Calculated properties

DyMnB4 (Pbam)
functional: r2SCAN meta-GGA
largest spin moment within a sphere without 4f moments: 2.20 μB

TmFe6Sn6 (P6/mmm)
functional: r2SCAN meta-GGA
largest spin moment within a sphere without 4f moments: 2.71 μB
best other order less best altermagnet: -297 meV per magnetic atom

huntite-type NdFe3(BO3)4
functional: r²SCAN+U
largest spin moment within a sphere without 4f moments: 4.03 μB

TmMn12 (I-4m2)
functional: r2SCAN meta-GGA
largest spin moment within a sphere without 4f moments: 3.77 μB
best other order less best altermagnet: -21 meV per magnetic atom

Ba3NdRu2O9 (P63/mmc)
functional: r2SCAN meta-GGA
largest spin moment within a sphere without 4f moments: 1.35 μB
best other order less best altermagnet: -96 meV per magnetic atom

SmCo2P2 (I4/mmm)
functional: r2SCAN meta-GGA
largest spin moment within a sphere without 4f moments: 0.90 μB